r²SCAN+D4 gives Al5P2As3 [I-4m2] (at 1.5 GPa) a static permittivity of 9.8.

PBEsol gives tetragonal RbMgSb [P4/nmm, tetragonal] (remark: doubtful) a static permittivity of 12.3.

r²SCAN predicts that CdZn2SSe2 [Cm] has a static permittivity of 9.6.

r²SCAN gives orthorhombic BaYAgTe$_{3}$ [Cmcm, orthorhombic] a static permittivity of 16.2.